Computed values

Within DFT-r2SCAN, Ga2Ge (Pmma) is found to have an enthalpy of formation of 0.2 eV/atom. Within DFT-r2SCAN, Cu2Mn2KAsSe2 (P4mm) is found to have a density of 5.11 g/cm³, a formation energy with respect to competing phases of 94 meV per atom and an E_coh per atom of 3.51 eV/atom. Within r2SCAN+rVV10, YSm2LiTe5 (Cmc2_1) is found to have a density of 6.13 g/cm³ and a formation energy with respect to competing phases of 33 meV per atom. Within DFT-r2SCAN, the (100) surface of CuNiFe2Er2Tb2C4 (P-4m2) is found to have a γ_surf of 2.1 J/m^2. Sn2O4Se (P2_1) was studied in r2SCAN+rVV10, where its enthalpy of formation equals -1.6 eV/atom. Within r2SCAN+D4, TeSe2 (C2) is found to have an atomic volume of 29 A^3/atom. Within r2SCAN0, LiCsCl2 (P4/nmm) is found to have a calculated electronic band gap of 7.6 eV. Within DFT-r2SCAN, La2Sr3As4 (P2_1/m) is found to have an enthalpy of formation of -1.5 eV/atom. Within DFT-r2SCAN, Sc2SrSiO6 (P-1) is found to have a calculated Eg^dir of 4.79 eV. Within DFT-HSE06, VSi2O6 (C2/c) is found to have a calculated Eg^dir of 3.01 eV, a density of 3.31 g/cm³ and a formation energy with respect to competing phases of 71 meV per atom. Within DFT-r2SCAN, LaCr3Sn (P4/nmm) is found to have an enthalpy of formation of -0.2 eV/atom. PtNiDyO4 (P2_1/c) was studied in r2SCAN+U (remark: 4f moments left out; the magnetic order is undecided), where its net spin moment equals 0.2 μB per atom.